compound, space group, functional, result
Hf5N2, C2/c, r2SCAN, density of states at the Fermi level with spin-orbit coupling 0.56 per eV per atom; binding energy per atom relative to free atoms (SOC included) 6.83 eV/atom
Mg2Au, Pnma, r2SCAN, density of states at the Fermi level with spin-orbit coupling 0.34 per eV per atom
D023 HfAl3, I4/mmm, r2SCAN, density of states at the Fermi level with spin-orbit coupling 0.27 per eV per atom; binding energy per atom relative to free atoms (SOC included) 4.64 eV/atom
Ti6NbSn, Amm2, r2SCAN, density of states at the Fermi level with spin-orbit coupling 0.81 per eV per atom
Ca2Au2Ga, Immm, r2SCAN, density of states at the Fermi level with spin-orbit coupling 0.51 per eV per atom
Fe3SnGe2, P6/mmm, r2SCAN, density of states at the Fermi level with spin-orbit coupling 0.37 per eV per atom
NpOs2Si2, I4/mmm, r2SCAN, density of states at the Fermi level with spin-orbit coupling 0.52 per eV per atom
Zr2Ir3Si5, Ibam, r2SCAN, density of states at the Fermi level with spin-orbit coupling 0.24 per eV per atom; binding energy per atom relative to free atoms (SOC included) 6.25 eV/atom
FeNiIr4Ga2, P4/mmm, r2SCAN, density of states at the Fermi level with spin-orbit coupling 0.60 per eV per atom
MgIn2Sn6, C2/m, r2SCAN, density of states at the Fermi level with spin-orbit coupling 0.04 per eV per atom
Pu3PtIn3Ge2, P-62m, r2SCAN, density of states at the Fermi level with spin-orbit coupling 0.78 per eV per atom
CuAgSb, I4/mmm, r2SCAN, density of states at the Fermi level with spin-orbit coupling 0.37 per eV per atom
CrPd6Au5, P2/m, r2SCAN, density of states at the Fermi level with spin-orbit coupling 0.75 per eV per atom
CaLaSb, I4/mmm, r2SCAN+rVV10, density of states at the Fermi level with spin-orbit coupling 0.52 per eV per atom
CaAu8Ga2, C2/m, r2SCAN, density of states at the Fermi level with spin-orbit coupling 0.26 per eV per atom
Ba8PdAu2Zn, P2/m, r2SCAN, density of states at the Fermi level with spin-orbit coupling 0.74 per eV per atom